Task: estimate the PBEsol + Boltzmann transport with a constant mean free path result for Li₂AuSn₂ (space group I4₁/amd) (r2SCAN-optimized geometry) (remark: the same calculation in r2SCAN missed its lab check).
Answer: 295 K ordinary Hall coeff. (low field, B along a, − for electrons, + for holes) 7.82 ×10⁻¹⁰ m³/C, low-field ordinary Hall coefficient R_H at 295 K for B ∥ c 2.21 ×10⁻¹⁰ m³/C and direction-averaged initial slope dρ_H/dB of the ordinary Hall resistivity at 295 K (negative if electron-like) 5.95 ×10⁻¹⁰ m³/C

Q: What does PBEsol + Boltzmann transport with a constant mean free path give for Ca3Au4 (space group R-3) (r2SCAN structure) (remark: the same calculation in r2SCAN missed its lab check)?
A: The 295 K ordinary Hall coeff. (low field, B along a, − for electrons, + for holes) is -1.91 ×10⁻¹⁰ m³/C, the low-field ordinary Hall coefficient R_H at 295 K for B ∥ c is -4.55 ×10⁻¹⁰ m³/C and the direction-averaged initial slope dρ_H/dB of the ordinary Hall resistivity at 295 K (negative if electron-like) is -2.79 ×10⁻¹⁰ m³/C.

Q: What does r²SCAN + Boltzmann transport with a constant mean free path give for Sr3Hg2 (space group P4/mbm) (r2SCAN structure) (remark: this method missed its lab check; a lower, magnetic state may exist; the mean Hall coefficient's sign depends on the scattering that is assumed; the bands' parts of the mean Hall coefficient nearly cancel, so unequal scattering could change even its sign)?
A: The 295 K ordinary Hall coeff. (low field, B along a, − for electrons, + for holes) is -3.99 ×10⁻¹⁰ m³/C, the low-field ordinary Hall coefficient R_H at 295 K for B ∥ c is 2.80 ×10⁻¹⁰ m³/C and the direction-averaged initial slope dρ_H/dB of the ordinary Hall resistivity at 295 K (negative if electron-like) is -1.73 ×10⁻¹⁰ m³/C.

Task: estimate the PBEsol + Boltzmann transport with a constant mean free path result for Ni2AuSn4 (space group R-3m) (r2SCAN structure) (remark: the same calculation in r2SCAN missed its lab check; the mean Hall coefficient's sign depends on the scattering that is assumed; so anisotropic that a polycrystal's value can lie far from the mean).
Answer: 295 K ordinary Hall coeff. (low field, B along a, − for electrons, + for holes) -0.092 ×10⁻¹⁰ m³/C, low-field ordinary Hall coefficient R_H at 295 K for B ∥ c 0.246 ×10⁻¹⁰ m³/C and direction-averaged initial slope dρ_H/dB of the ordinary Hall resistivity at 295 K (negative if electron-like) 0.021 ×10⁻¹⁰ m³/C

Q: What does LAK + Boltzmann transport with a constant mean free path give for Hf5CuPb3 (space group P63/mcm) (r2SCAN structure) (remark: the same calculation in r2SCAN missed its lab check; a component's sign depends on the scattering that is assumed; may not be converged; so anisotropic that a polycrystal's value can lie far from the mean)?
A: The 295 K ordinary Hall coeff. (low field, B along a, − for electrons, + for holes) is -1.67 ×10⁻¹⁰ m³/C, the low-field ordinary Hall coefficient R_H at 295 K for B ∥ c is -2.69 ×10⁻¹⁰ m³/C and the direction-averaged initial slope dρ_H/dB of the ordinary Hall resistivity at 295 K (negative if electron-like) is -2.00 ×10⁻¹⁰ m³/C.

Task: estimate the r²SCAN + Boltzmann transport with a constant relaxation time result for SrNi₂Al₉ (space group P6/mmm) (r2SCAN-optimized geometry) (remark: this method missed its lab check on Hall coefficients for a constant mean free path; the mean Hall coefficient's sign depends on the scattering that is assumed).
Answer: 295 K ordinary Hall coeff. (low field, B along a, − for electrons, + for holes) 4.98 ×10⁻¹⁰ m³/C, low-field ordinary Hall coefficient R_H at 295 K for B ∥ c 0.945 ×10⁻¹⁰ m³/C and direction-averaged initial slope dρ_H/dB of the ordinary Hall resistivity at 295 K (negative if electron-like) 3.64 ×10⁻¹⁰ m³/C

Q: What does PBEsol + Boltzmann transport with a constant relaxation time give for LuCd2 (space group P6/mmm) (r2SCAN structure) (remark: the same calculation in r2SCAN missed its lab check on Hall coefficients for a constant mean free path; the lattice has imaginary phonons at 295 K in one or more functionals; the mean Hall coefficient's sign depends on the scattering that is assumed)?
A: The 295 K ordinary Hall coeff. (low field, B along a, − for electrons, + for holes) is -1.03 ×10⁻¹⁰ m³/C, the low-field ordinary Hall coefficient R_H at 295 K for B ∥ c is 2.70 ×10⁻¹⁰ m³/C and the direction-averaged initial slope dρ_H/dB of the ordinary Hall resistivity at 295 K (negative if electron-like) is 0.214 ×10⁻¹⁰ m³/C.

Task: estimate the LAK + Boltzmann transport with a constant relaxation time result for La₇Os₄C₉ (space group C2/m) (r²SCAN geometry, b < c < a setting) (remark: the same calculation in r2SCAN missed its lab check on Hall coefficients for a constant mean free path).
Answer: direction-averaged initial slope dρ_H/dB of the ordinary Hall resistivity at 295 K (negative if electron-like) 10.0 ×10⁻¹⁰ m³/C